DFT results

rhombohedral S3Se2Zn5 in R3m, rhombohedral, (11-20) slab, t_film = 5.7 Å by optB86b-vdW+U (remark: doubtful: it includes the strain energy of another functional's geometry) => surface formation energy 0.63 J/m²
rhombohedral NiPt in R-3m, rhombohedral, (10-10) slab, t_film = 4.6 Å by MEAM (force field) => surface formation energy 1.92 J/m²